Within DFT-r2SCAN, YScBe2B2 in P-3m1 is found to have a formation energy per atom of -0.32 eV atom⁻¹.